| compound | symmetry | system | theory | remark | result |
|---|---|---|---|---|---|
| SrYZn2Ga2 | P-3m1 | neutral Ga antisite on the Zn site, 24-atom supercell | r2SCAN+SOC | - | average DOS within approximately ±0.4 eV of the Fermi level 0.349 states/eV per atom |
| L12 TaCo3 | Pm-3m | Bi substituting for Ta, 1 in 8 | PET-MAD-S 1.6 (machine-learned potential) | - | substitution energy E_sub 3.15 eV |
| Hf3S5Te | P3m1 | As replacing S (site 3 of 5), 1-in-20 replacement | GAM | doubtful: it includes the strain energy of another functional's geometry | substitution energy E_sub 2.52 eV |
| GaB2 | P6/mmm | - | LDA | - | average DOS within approximately ±0.4 eV of the Fermi level 0.175 states/eV per atom |
| CrCo5 | C2/m | (100) surface, 3.7 Å film | PBEsol | doubtful | average DOS within approximately ±0.2 eV of the Fermi level 1.760 states/eV per atom; spin polarization ratio near the Fermi energy -64.22 %; largest local spin magnetic moment μ_spin 1.530 Bohr magnetons |
| RbScGeCl6(11-20) surface | P312 | 10.0 Å thick layer | PBEsol | - | E_surf 0.18 J m⁻² |
| HfWN2 | P-6 | - | BLYP | doubtful: it includes the strain energy of another functional's geometry | formation enthalpy -1.13 eV per atom |
| TiNb2TaC4 | P4/mmm | neutral missing C atom (next to 2 Nb, 2 Ta and 2 Ti), 32-atom supercell | r²SCAN | - | average outward relaxation of the first-neighbor shell around the defect 0.120 Å; maximum atomic displacement in the host lattice 0.128 Å |